Simulation summary

solid Ga(C4H10NO)(Me)2 (C4H10NO has SMILES CNCCC[O-]), molecular crystal, space group P21, 2 formula units per primitive cell
functional: r2SCAN-D4//rev-vdW-DF2
remark: the same calculation in rev-vdW-DF2 missed its lab check on differences between like compounds
energy of sublimation in the static-lattice approximation: 115.2 kJ mol⁻¹
ΔH_sub(298 K): 110.0 kJ mol⁻¹
static sublimation energy (D4 dispersion term only): 44.2 kJ mol⁻¹

amorphous mixed oxide of indium, gallium and zinc in the atomic proportions 5:1:3, O atom (bonded to 2 In and 2 Zn; 2.93 Å from the defect) at interstitial H (charge +1; as a hydroxyl; nearest metals Zn at 2.3 Å, In at 2.6 Å, In at 2.7 Å, In at 2.8 Å and In at 2.9 Å)
functional: r2SCAN
remark: not checked against measurements; a learned potential made the glass; without the cell's charged background, about 0.2 eV higher per unit of positive charge; with the core hole its sign may differ
initial-state O 1s core-level shift (CLS) from the mean O binding energy in the defect-free film: -0.01 eV
initial-state contribution to the O 1s binding energy shift, referenced to the same atom with no defect present: -0.19 eV

the reaction MoCp(NH)* → Mo(NH)* + (Cp)* on Mo/N-terminated β-Mo2N(001)
functional: harmonic transition-state theory on optB88-vdW//rev-vdW-DF2
remark: the same calculation in rev-vdW-DF2 missed its lab check on barriers; the saddle has no imaginary mode on a rigid slab; close to its periodic image, so may depend on the cell's size; a much lower path may exist; DFT didn't follow the whole path
200 °C forward rate constant, log10(k/s⁻¹): -5.7
300 °C forward rate constant, log10(k/s⁻¹): -2.5
400 °C forward rate constant, log10(k/s⁻¹): -0.3

bond scission of adsorbed SiCl3N(CH3)2 that gives N(CH3)2* and SiCl3* on Si-terminated WSi2(112) with the tetragonal crystal structure
functional: r2SCAN+rVV10//rev-vdW-DF2
remark: not checked against measurements
ΔE of reaction with adsorbates at infinite separation: -0.93 eV

the gas-phase dissociative ionization e⁻ + OAc → CO2 + CH3⁺ + 2 e⁻, parent molecule: the neutral radical of the acetato ligand
functional: ωB97M-V//ωB97X-D3(BJ)
remark: not checked against measurements
thermochemical threshold Eth(0 K): 9.12 eV

Cu2O(100) surface bearing 5.6 bridging OH groups per nm², representing the native oxide of copper, reaction O-H* + RuO4 → O-RuO3(OH)*, 1.43 nm² cell
functional: optB88-vdW//r2SCAN+rVV10
remark: not checked against measurements
reaction energy from the separated reactants to the adsorbed products: -1.34 eV

the product complex of the gas-phase ligand exchange IrCl3 + Al(CH3)3 → Ir(CH3)Cl2 + Al(CH3)2Cl, triplet
functional: ωB97M-V//ωB97X-D3(BJ)
remark: not checked against measurements; strong spin-orbit coupling is left out
enthalpy at 298 K with respect to the infinitely separated reactants: -283.4 kJ mol⁻¹

an isolated pair of neutral F and Tc atoms, lowest electronic state found, relative to the separate atoms
functional: scalar-relativistic Hartree-Fock
remark: not checked against measurements
pair interaction energy at an interatomic distance of 0.5 Å: 783.1 eV
pair interaction energy at an interatomic distance of 0.6 Å: 427.3 eV
pair interaction energy at an interatomic distance of 0.7 Å: 234.6 eV
pair interaction energy at an interatomic distance of 0.8 Å: 133.5 eV
pair interaction energy at an interatomic distance of 0.9 Å: 79.16 eV
pair interaction energy at an interatomic distance of 1 Å: 48.48 eV

gas-phase DEA channel InH(OH)2 + e⁻ → InH(OH) + OH⁻
functional: r2SCAN-D4//ωB97X-D3(BJ)
remark: not checked against measurements
thermochemical threshold Eth(0 K): 1.97 eV

gas-phase dissociative electron attachment e⁻ + Mo(NtBu)2(NMe2) → Mo(NtBu)(NMe2)⁻ + NtBu
functional: PBE0-D3(BJ)//ωB97X-D3(BJ)
remark: not checked against measurements
thermochemical threshold Eth(0 K): 4.06 eV

Al(N(CH3)3) on the Al/Rh-terminated RhAl(110) surface
functional: rev-vdW-DF2
net Bader charge of the adsorbate: 1.48 e
adsorption-induced work function shift Δφ for a surface area of 1.01 nm² per adsorbate: -2.27 eV
highest harmonic vibrational frequency of the adsorbate: 3038 1/cm

Ru(0001) (clean surface), Cl atom (bonded to 3 Ru of the surface; one of 2 alike) of reacted Cl2 (split into 2 × Cl (on Ru)), coverage 0.99 per nm²
functional: r2SCAN ΔSCF on r2SCAN+rVV10 geometries
remark: not checked against measurements; other products may be lower
change in Cl 2p3/2 binding energy from that of Cl bonded to Cl in Cl2 vapour, after adding the surface's pre-adsorption work function: -4.04 eV
ΔBE_initial(Cl 2p3/2) vs Cl bonded to Cl in gas-phase Cl2 (adsorbate-free surface WF added): -0.20 eV
core-hole relaxation part of the work-function-corrected ΔEB(Cl 2p3/2) w.r.t. Cl bound to a neighbouring Cl in gas-phase Cl2 (adsorbate-free surface's φ added): -3.84 eV

gaseous SiH(OH)3, name: trihydroxysilane
functional: ωB97M-V//ωB97X-D3(BJ)
contribution of oxygen 2p atomic orbitals to the molecular orbital that loses an electron on vertical ionization: 72 %
contribution of hydrogen 1s atomic orbitals to the molecular orbital that loses an electron on vertical ionization: 22 %
root-mean-square radius of the orbital emptied on vertical ionisation: 1.8 Å

NHCHCHNH adsorbed on Al/Ni-terminated NiAl(110)
functional: RPBE//rev-vdW-DF2
remark: the same calculation in rev-vdW-DF2 missed its lab check on binding energies
G_ads (harmonic), 10 Pa, 200 °C: 0.66 eV
G_ads (harmonic), 10 Pa, 300 °C: 0.96 eV
G_ads (harmonic), 10 Pa, 400 °C: 1.26 eV

thiophene adsorbed on Si(100)-(2×1), with one H on each dimer atom, coverage 0.85 per nm², intact
functional: RPBE-D3//r2SCAN+rVV10
remark: not checked against measurements
Ead (negative values indicate attraction to the surface): -0.30 eV

amorphous-like RuO2 layer on Ru(0001) with 3.8 surface OH per nm² (modelling Ru's native oxide), reaction O-[C3H9Si]* + Hf(NMe2)4 → O-Hf(NMe2)3* + [C3H9Si]NMe2 (Hf(NMe2)4 = tetrakis(dimethylamido)hafnium) at a full inhibitor layer of (dimethylamino)trimethylsilane (bound by SiMe3(NMe2) + H* → SiC3H9* + C2H7N; 2.5 per nm²), less one molecule per cell,, 1.57 nm² cell
functional: rev-vdW-DF2//r2SCAN+rVV10
remark: not checked against measurements; from a constrained structure, not a true saddle; its electronic state is in doubt; one patch of a glass that a learned potential made; other bonds change too; the top may be a constrained point on the way into the layer
ETS − E(separated reactants): 1.59 eV

transition state 2 of the aqueous-phase Ga(OH)F(H2O)-OGa(OH)2(H2O) + HF reaction (Ga–O scission, cluster model of Ga2O3), 3 further explicit waters, etchant at 1 mol/L, a path on which the metal first binds the new group; at this point: Ga-O breaks
functional: ωB97M-V/SMD//B3LYP-D4
WBI of the Ga–O bond to the leaving group: 0.09
q_IAO(central Ga): 1.42 e
partial charge on the leaving oxygen from intrinsic atomic orbital analysis: -0.85 e

amorphous WO3 surface bearing 4.1 OH groups per square nanometer, a model of the native oxide on W metal, reaction [C5H13O2Si]* + Ru(tmm)(CO)3 → [C5H13O2Si]Ru(tmm)(CO)2* + CO (Ru(tmm)(CO)3 = tricarbonyl(trimethylenemethane)ruthenium) at a full inhibitor layer of trimethoxy(propyl)silane (bound by Si(nPr)(OMe)3 + H* → SiC5H13O2* + CH4O; 2.0 per nm²), less one molecule per cell,, 1.46 nm² cell, gas at 10 Pa
functional: transition-state theory on rev-vdW-DF2//r2SCAN+rVV10
remark: not checked against measurements; an unconfirmed saddle; one patch of a glass that a learned potential made; with estimated vibrations
log k (base 10, k in s⁻¹) for the surface reaction from the adsorbed state at 250 °C: -6.1

gaseous RhMe(CO)3, name: tricarbonyl(methyl)rhodium
functional: r2SCAN-D4//ωB97X-D3(BJ)
remark: not checked against measurements
ionisation energy (vertical): 8.50 eV
AIE: 8.42 eV
vertical EA: 1.00 eV
adiabatic EA: 1.27 eV
negative-ion vertical detachment energy: 1.34 eV

Bi2Pd2Sr in #129, r2SCAN structure
functional: r2SCAN+SOC + Boltzmann transport with a constant mean free path
remark: the same calculation in r2SCAN missed its lab check; without dispersion, so weakly bound layers or chains may lie too far apart; a component's sign depends on the scattering that is assumed; so anisotropic that a polycrystal's value can lie far from the mean
low-field ordinary Hall constant at 295 K for a field applied along the a direction (positive if hole-like): 0.743 ×10⁻¹⁰ m³/C
ordinary weak-field Hall coefficient at 295 K with the field along the c axis (negative for electron-like carriers): -0.147 ×10⁻¹⁰ m³/C
orientationally averaged weak-field ordinary Hall coefficient at 295 K: 0.446 ×10⁻¹⁰ m³/C

regular Si-O bond near the interface of HfO2/SiO2 on Si0.75Ge0.25(001) strained to Si, 0.5 Å into the amorphous SiO2 from interface 1, the upper (001) face of Si0.75Ge0.25 against SiO2, total charge 0, reaction: Si-O + H2 → Si-H + H-O
functional: HSE06
remark: one path at one site in one model; may include a change elsewhere in the stack; the reactants have a lower arrangement; not checked against measurements
Ea,fwd: 1.89 eV
reaction energy (negative = exothermic): 0.85 eV

an isolated pair of neutral Sc and Ta atoms, lowest electronic state found, relative to the separate atoms
functional: scalar-relativistic ωB97M-V
remark: not checked against measurements; lacks spin-orbit coupling, which matters here
pair interaction energy at an interatomic distance of 1 Å: 135.4 eV
pair interaction energy at an interatomic distance of 1.1 Å: 85.26 eV
pair interaction energy at an interatomic distance of 1.2 Å: 54.00 eV
pair interaction energy at an interatomic distance of 1.3 Å: 33.46 eV
pair interaction energy at an interatomic distance of 1.4 Å: 20.22 eV
pair interaction energy at an interatomic distance of 1.5 Å: 11.77 eV

reaction ScHCp2* + H* → ScCp2* + H2* on Al/Sc-terminated Al3Sc(111)
functional: rev-vdW-DF2
remark: this method missed its lab check; only an estimate, as no saddle converged
activation energy relative to the separately adsorbed reactants: 1.18 eV

gas-phase reaction Fe(dmamp)3 → Fe(dmamp)2 + dmamp, dmamp: 1-dimethylamino-2-methyl-2-propoxo
functional: a collision-limit estimate on ωB97M-V//PBE0-D3(BJ)
remark: not checked against measurements; a ground state's spin is unsure
log10 of the upper limit to the high-pressure-limit rate constant (s⁻¹) at 200 °C: -6.5
log10 of the upper limit to the high-pressure-limit rate constant (s⁻¹) at 300 °C: -1.6
log10 of the upper limit to the high-pressure-limit rate constant (s⁻¹) at 400 °C: 1.9

amorphous mixed oxide of indium, gallium and zinc in the atomic proportions 1:3:2, O atom (bonded to 2 In and 1 Zn; 3.06 Å from the defect) at an O vacancy (charge 0; the missing O was bonded to 1 In, 1 Ga and 2 Zn; nearest metals Ga at 1.4 Å, Zn at 1.4 Å, In at 2.5 Å, Zn at 2.7 Å and Zn at 3.4 Å)
functional: LAK on r2SCAN geometries
remark: such values missed their lab check; a learned potential made the glass; the sign means little, as η is near 1
nuclear quadrupole coupling constant C_Q of ¹⁷O: -4.34 MHz

interstitial-type H defect near the boundary of non-crystalline HfO2 on non-crystalline InGa3Zn2O8, 6.0 Å into the amorphous HfO2 from interface 2, bonded to 1 O at charge +1, bonded to 2 Hf at charge -1
functional: HSE06
remark: one site in one model; one charge is only metastable; not converged with the cell's size; this method missed its lab check
thermodynamic charge-state transition energy (+1/0) measured from the valence band top of amorphous InGa3Zn2O8: 5.61 eV
(+1/0) charge transition level below the CBM of amorphous InGa3Zn2O8: -2.75 eV
thermodynamic charge-state transition energy (+1/0) measured from the valence band top of amorphous HfO2: 5.50 eV
(+1/0) charge transition level below the CBM of amorphous HfO2: 0.05 eV
thermodynamic charge-state transition energy (+1/-1) measured from the valence band top of amorphous InGa3Zn2O8: 3.67 eV
(+1/-1) charge transition level below the CBM of amorphous InGa3Zn2O8: -0.81 eV

reaction SiN(C(CH3)(NCH3))(CH3)* → Me-amd* + Si* on Ni-terminated δ-Ni2Si(100) (axes b < a < c), Me-amd: N,N'-dimethylacetamidinate
functional: harmonic transition-state theory on RPBE//rev-vdW-DF2
remark: the surface itself rearranges
200 °C forward rate constant, log10(k/s⁻¹): 2.8
300 °C forward rate constant, log10(k/s⁻¹): 4.4
400 °C forward rate constant, log10(k/s⁻¹): 5.6
log10(k_rev/s⁻¹) at 300 °C, per site at unit coverages: 8.1

W segregated at the Σ5 (310)[001] symmetric tilt grain boundary in fcc Rh, most stable site, one solute atom per 0.91 nm²
functional: r2SCAN
minimum W-Rh distance from the solute: 2.60 Å
atoms-in-molecules (AIM) charge of the W solute atom: 1.21 e
V_Vor(W solute): 13.5 Å3

InGaZnO4 (amorphous), In atom (neighbours O at 2.07, 2.11, 2.14, 2.17 and 2.20 Å; nearest metal Zn at 3.06 Å; 2.31 Å from the defect) at an O vacancy (charge +2; the missing O was bonded to 2 In, 1 Ga and 1 Zn; nearest metals In at 2.3 Å, Zn at 2.4 Å, In at 2.5 Å, Ga at 2.8 Å and Zn at 3.3 Å)
functional: r2SCAN ΔSCF
remark: not checked against measurements; a learned potential made the glass; without the cell's charged background, about 0.2 eV higher per unit of positive charge
In 3d binding energy relative to the average for indium in the defect-free film: 0.50 eV

near-interface H_i at the Al0.25Ga0.75N(0001)/Al2O3 interface, 4.6 Å into the Al0.25Ga0.75N from interface 1, the Ga face, (0001), of Al0.25Ga0.75N against Al2O3, bonded to 1 N at charge +1, bonded to 1 Al + 2 Ga at charge -1, Fermi level at the VBM of Al0.25Ga0.75N, against H2 molecules
functional: HSE06
remark: one site in one model; its depth differs with its charge; not checked against measurements
E^f (q = -1): 4.96 eV

gas-phase reaction BF3 + H2S → BF2(SH) + HF
functional: transition-state theory on ωB97M(2)//PBE0-D3(BJ)
remark: not checked against measurements; the barrier from the reactants' complex may be much higher
decadic logarithm of the rate per molecule (s⁻¹) at T = 200 °C with 100 Pa of the co-reactant: -11.4
decadic logarithm of the rate per molecule (s⁻¹) at T = 300 °C with 100 Pa of the co-reactant: -8.8
decadic logarithm of the rate per molecule (s⁻¹) at T = 400 °C with 100 Pa of the co-reactant: -7.0

silyl-transfer reaction RhCl(PF3)2 + SiH4 → Rh(SiH3)(PF3)2 + HCl in the gas phase
functional: transition-state theory with Eckart tunneling on PW6B95-D3(BJ)//ωB97X-D3(BJ)
remark: not checked against measurements
log₁₀ of the rate coefficient in cm³ molecule⁻¹ s⁻¹ at 100 °C in the high-pressure limit: -15.0
log₁₀ of the rate coefficient in cm³ molecule⁻¹ s⁻¹ at 200 °C in the high-pressure limit: -14.5
log₁₀ of the rate coefficient in cm³ molecule⁻¹ s⁻¹ at 300 °C in the high-pressure limit: -14.2
log₁₀ of the rate coefficient in cm³ molecule⁻¹ s⁻¹ at 400 °C in the high-pressure limit: -13.9